The (0 1 0) surface plane of GaMg [Cmcm] (film 9.8 angstroms in thickness) was studied in TM, where its E_vac − EF equals 3.66 eV.
Within OFR2, the (1 1 0) surface plane of Cu₈Ti [I4/mmm] (film 10.9 angstroms in thickness) is found to have an E_vac − EF of 4.43 eV.
The (1 0 0) surface plane of CoTiGe [Pnma] (film 6.1 angstroms in thickness) was studied in r²SCAN+rVV10, where its E_vac − EF equals 3.22 eV.
Within GGA-PBEsol, a (010)-cut slab of In₃ZrHf₂ (film thickness ca. 13 Å, Miller indices {110} in the underlying tetragonal lattice, Ga substitution at the outermost In positions) is found to have an E_vac − EF of 3.79 eV.
A (112̄0)-cut slab of PdSrSb (around 9 Å in thickness, indices relative to the ordered structure's axes, outermost Sb exchanged for P) was studied in MS-PBEl, where its E_vac − EF equals 3.19 eV.
Within vdW-DF2, a (010)-cut slab of Pt₃FeV₂ (t_film ≈ 11 Å, surface ∥ parent {110}_tet) (remark: not the ground state; doubtful) is found to have an E_vac − EF of 4.72 eV.
The (1 0 0) surface plane of ScGeSe [P4/nmm] (film 9.2 angstroms in thickness) was studied in GGA-PBEsol, where its E_vac − EF equals 4.26 eV.
The (1 0 0) surface plane of AlIr₂HfSr [I4̄m2] (film 8.5 angstroms in thickness) was studied in r²SCAN, where its E_vac − EF equals 3.49 eV.
The (1 0 0) surface plane of SnV₅ [Cmmm] (film 4.3 angstroms in thickness) was studied in HSE, where its E_vac − EF equals 4.72 eV.
Within r²SCAN, the (112̄0) surface plane of Cu₂NiCo [R3m] (film 5.0 angstroms in thickness) is found to have an E_vac − EF of 4.36 eV.
The (1 0 0) surface plane of Co₂SrN₂ [I4/mcm] (film 12.0 angstroms in thickness) was studied in r²SCAN, where its E_vac − EF equals 3.26 eV.
The (101̄1) surface plane of LaC₈ [P6/mmm] (film 6.3 angstroms in thickness) was studied in LDA, where its E_vac − EF equals 2.30 eV.
The (0 0 1) surface plane of MnMo₅Nb₆ [Immm] (film 13.4 angstroms in thickness) was studied in WC, where its E_vac − EF equals 4.24 eV.
The (100) surface of YCu2Zn [Pnma] (6.8 Å film) was studied in r²SCAN, where its E_vac − EF equals 4.23 eV.
A (101)-cut slab of Al₄Rh₅Zr (around 9 Å in thickness, indices relative to the ordered structure's axes, outermost Al exchanged for Mg) was studied in HSEsol, where its E_vac − EF equals 3.57 eV.
A (100)-cut slab of MoW₂Ta₃ (around 8 Å in thickness, indices relative to the ordered structure's axes, outermost W exchanged for Ru) was studied in r²SCAN, where its E_vac − EF equals 4.03 eV.